First-principles data

At the TASK on r2SCAN geometries level, monoclinic Ga₂O₃ (β phase, C2/m) with a substitutional Hf density of 6.3×10²⁰/cm³ (1.67% of the Ga lattice sites) (periodic supercell, dopant charge state q = 0, site next to 6 O, undoped r2SCAN cell parameters, SOC not included) (remark: not checked against measurements) shows a Fermi level position above the CBM (pristine host, same electron density, compensating jellium) of 0.776 eV. At the r2SCAN with a full core hole level, an O atom (neighbours Zn at 1.91 Å (which has 4 O), Ga at 1.92 Å (5 O), In at 2.13 Å (6 O)) in a-InGaZnO₄ model prepared by cooling at 3 K/ps (pristine, quenched model 2, 1 eV broadening, energies calibrated against the measured ZnO peak) (remark: not checked against measurements; a learned potential made the glass) shows an O K-edge absorption cross section at the 1st of 3 peaks of 1.08 Mb, a σ_peak (O K-edge, 2nd of 3 peaks) of 0.75 Mb and an oxygen K-edge X-ray absorption cross section at peak 3 of 3 of 0.61 Mb. At the r2SCAN+rVV10 level, H₂O/chlorinated m-HfO₂(1̄11) with 2.3 terminal + 6.9 bridging Cl nm⁻² (molecularly adsorbed at 0.76 per nm²) shows a substrate deformation energy E_def,sub of 0.50 eV, a deformation energy of the adsorbate of 0.02 eV, an interaction energy (E_int) of the distorted fragments, adsorbate and surface of -0.91 eV, a nonlocal vdW term of the adsorption energy of -0.14 eV, a ΔZPE of adsorption of 0.11 eV and a highest harmonic ν̃ of the adsorbate of 3802 cm-1. At the r2SCAN-D4//ωB97X-D3(BJ) level, the gas-phase protolysis MoH2Cp2 + HCOOH → MoH(HCOO)Cp2 + H2 (remark: the same calculation in ωB97M-V missed its lab check on transition metals' reaction enthalpies) shows a ΔH of reaction at 298 K of -26.1 kJ/mol. At the ωB97M-V//ωB97X-D3(BJ) level, gaseous AsHPh (name: hydrido(phenyl)arsenic) (remark: not checked against measurements) shows a first vertical ionization energy of 7.69 eV, an adiabatic IP of 7.60 eV, a vertical electron affinity EA_v of 1.31 eV, an electron affinity (adiabatic) of 1.37 eV and an anion vertical detachment energy of 1.37 eV. According to PBEsol, polar Pca2₁ Hf₀.₅Zr₀.₅O₂ with cation-site fractions of 3.12% Gd and 3.12% Ta (fully relaxed, one Hf₁₅Zr₁₅GdTaO₆₄ SQS, uniform shift-across (SA) switching path through Pbcm, O passing through the cation planes) (remark: the same calculation in r2SCAN+rVV10 missed its lab check; real films switch at far lower fields) has an intrinsic coercive field from the maximum slope of the switching path, forward of 16.7 MV/cm and a homogeneous-switching coercive field from the path's steepest slope, backward of 17.1 MV/cm. At the r2SCAN level, an excess Al atom in non-crystalline Al₂O₃ (charge state +3, averaged over the lowest-energy site in each cell) (remark: a learned potential made the glass) shows a net Bader charge of Al of 2.59 e and a M_tot of 0 μ_B. According to r2SCAN+rVV10, w-AlN with 6.25% Si and 2.08% compensating vacancies on the cation sublattice ((0001) film, equibiaxial strain -3%, one SQS realization, cell contents Al₄₄Si₃N₄₈) (remark: the same calculation in HSE06 missed its lab check) has a calculated E_g (counting any defect levels) of 3.39 eV. According to RPBE//rev-vdW-DF2, c-[C(CHCH₃)CHCHCHCH]* + O* → c-[C(CHCH₂)CHCHCHCH]* + OH* on Ir(111) (remark: not checked against measurements) has an energy of reaction with all species adsorbed separately of 0.29 eV. According to optB88-vdW//rev-vdW-DF2, H elimination from adsorbed cyclo[CH₂CH₂CH₂CH₂CHCH] to adsorbed cyclo[CH₂CH₂CH₂CHCHCH] plus adsorbed H on the Si-terminated Mo₅Si₃(110) surface (remark: not checked against measurements) has an energy of reaction with all species adsorbed separately of 0.22 eV. At the r2SCAN+rVV10 level, tetragonal (P42/nmc) HfO2 with Sb on 18.8% of the cation sites and compensating vacancies on 4.69% of the O sites (stress-free, one quasi-random Hf26Sb6O61 cell) (remark: the tetragonal cell is distorted, and is tetragonal only on average) shows a mean Z* of Sb of 4.23 e, a mean Z* of Hf of 5.27 e and a mean Z* of O of -2.66 e. At the r2SCAN level, the 72 Ga atoms in Ga₂O₃ with an amorphous structure (quenched, defect-free, sample ID 1) (remark: such values missed their lab check; a learned potential made the glass) shows a mean absolute ⁷¹Ga quadrupolar coupling constant C_Q over all sites of 16.1 MHz, a mean absolute ⁷¹Ga quadrupolar coupling constant C_Q over the 33 sites coordinated by 4 O atoms of 16.8 MHz, a mean absolute ⁷¹Ga quadrupolar coupling constant C_Q over the 34 sites coordinated by 5 O atoms of 15.7 MHz and a mean absolute ⁷¹Ga quadrupolar coupling constant C_Q over the 5 sites coordinated by 6 O atoms of 14.3 MHz.